DFT results

Calculations on Sc6Au2CO (space group Fm-3m, No. 225) with r2SCAN meta-GGA yield a lightness (L*) of 72, a CIE a* of 1, a CIELAB b* of 2 and a chroma C* of 2.

With HSE06 hybrid DFT, we obtain for InSnSe (space group P-3m1, No. 164) a calculated band gap of 0.0 eV.

Calculations on Ba2PaNpO6 (space group Fm-3m, No. 225) with r2SCAN meta-GGA yield a calculated band gap of the insulating spin channel of 4.24 eV.

Calculations on MgMn2Au4Al (space group P4/mmm) with r2SCAN meta-GGA yield a V/N of 17 Å³/atom.

With r2SCAN+rVV10, we obtain for LaZn3Sb3 (space group P63/mmc, No. 194) an average electron effective mass of 0.53 m_e.

Calculations on C2H9N4O4PS (space group P-1, No. 2) with HSE06 hybrid DFT yield a calculated Eg (direct) of 4.63 eV and a calculated band gap with SOC of 4.53 eV.

With r2SCAN+rVV10, we obtain for Cd2SnSiAs4 (space group I-4, No. 82) a me* in the ab plane of 0.055 m_e and an effective electron mass in the c direction of 0.055 m_e.

With r2SCAN+rVV10, we obtain for C17H22N2O2 (space group P1, No. 1) a stiffness coefficient c11 of 31.9 GPa, a stiffness coefficient c12 of 12.2 GPa, a stiffness coefficient c13 of 9.5 GPa, a stiffness coefficient c22 of 24.6 GPa, a stiffness coefficient c23 of 11.9 GPa and a stiffness coefficient c33 of 21.1 GPa.